Simulation summary

Calculations on ordered InAs₀.₇₅Sb₀.₂₅ in P3m1 with optB88-vdW yield an average volume per atom of 31.7 Å³ per atom.
With MACE-MPA-0 (machine-learned potential), we obtain for BiLi₂NbO₆ in R3 an average volume per atom of 11.7 Å³ per atom.
Calculations on HfO₆Zr₂ in C2 with GGA-PBE yield an average volume per atom of 25.4 Å³ per atom.
Calculations on ordered MnS₀.₅Se₀.₅ in P-6m2 (at 10 GPa) with GGA-PBEsol yield an average volume per atom of 13.1 Å³ per atom.
With PET-OMat-S (machine-learned potential), we obtain for RuCoSi4 in P4/mmm an average volume per atom of 14.1 Å³ per atom.
With SCAN, we obtain for TiWAl6 in Cmmm an average volume per atom of 15.0 Å³ per atom.
With PET-MAD-S 1.6 (machine-learned potential), we obtain for Cd₂PbSe₃ in P-3m1 an average volume per atom of 25.0 Å³ per atom.
Calculations on BiNbO₈Si₂ in I-4m2 (+0.75% uniaxial strain along [001]) with GGA-PBE yield an average volume per atom of 11.9 Å³ per atom.